Computed values

At the DFT-LDA level, LaOs2Hg2C in P4/mmm shows a formation energy from the elements of 0.08 eV/atom.
According to LAK, ScBi2S4Cl in C2/m (remark: doubtful: it includes the strain energy of another functional's geometry) has a formation energy from the elements of -1.13 eV/atom.
According to r2SCAN+D3(BJ), Bi3SbS2Te4 in R3m has a formation energy from the elements of -0.28 eV/atom.
According to SevenNet-0 (machine-learned potential), Sn2AgNiPd4 in Pmmm has a formation energy from the elements of -0.34 eV/atom.
At the rev-vdW-DF2 level, SnPbSeTe in P6_3mc shows a formation energy from the elements of -0.22 eV/atom.
At the PET-OMAD-S (machine-learned potential) level, ordered CdPb2Se1.5S1.5 in P1 shows a formation energy from the elements of -0.52 eV/atom.
At the HSE06 hybrid DFT level, In3Cu2Y3 in P-62m shows a formation energy from the elements of -0.49 eV/atom.
At the SevenNet-0 (machine-learned potential) level, Ni3Mo in Pmmn shows a formation energy from the elements of -0.16 eV/atom.
According to r2SCAN meta-GGA, ordered Cs0.5Rb0.5CuH2 in F-43m has a formation energy from the elements of -0.13 eV/atom.
According to HSE06 hybrid DFT, Pd2Co in Cmcm has a formation energy from the elements of -0.36 eV/atom.
At the r2SCAN meta-GGA level, Ta3NbW2Pt2 in Pmm2 shows a formation energy from the elements of -0.33 eV/atom.
According to rev-vdW-DF2, CuW6Ta in P4/mmm (remark: doubtful: it includes the strain energy of another functional's geometry) has a formation energy from the elements of 0.19 eV/atom.
At the r2SCAN meta-GGA level, Sc6GaSi in P-6m2 shows a formation energy from the elements of -0.38 eV/atom.
At the SevenNet-l3i5 (machine-learned potential) level, SnCa2Se4 in Cmmm shows a formation energy from the elements of -1.28 eV/atom.
According to DFT (PBEsol), SnIn3Ag12 in Im-3m has a formation energy from the elements of -0.05 eV/atom.
At the r2SCAN meta-GGA level, Cu2AgAsSe3S in Cm shows a formation energy from the elements of -0.19 eV/atom.